DFT results

## a-Si3N4 slab terminated by NH2 (4.3 nm⁻²) and NH (4.3 nm⁻²), reaction N-H* + AlMe3 → N-AlMe2* + CH4 (AlMe3 = trimethylaluminium), 1.16 nm² supercell
r²SCAN+rVV10 results
remark: its edge-sharing tetrahedra may be unusually reactive; one patch of a glass that a learned potential made; the slab has a lower form
length of the new Al-N bond in the product: 1.78 Å